{"formula": "α-quartz GeO2", "sg": "P3121", "case": "interstitial Fe", "xc": "r2SCAN with HSE06 band edges", "remark": "a lower state may be missing; less sure for a partly filled d or f shell; an unsure finite-size correction; the host's gap may be too narrow", "(+2/+3) level relative to the valence band maximum [eV]": 1.36, "(+2/+3) level's depth below the conduction band minimum [eV]": 4.13}
{"formula": "bixbyite lanthanum(III) oxide", "case": "Na interstitial", "xc": "DD-RSH-CAM", "remark": "r2SCAN misplaces the host's 4f levels; a lower state may be missing; a less sure level; may be too shallow; the host's gap may be too wide; this method missed its lab check", "(0/+1) level relative to the valence band maximum [eV]": 5.41, "donor ionization energy (0/+1) [eV]": 0.81}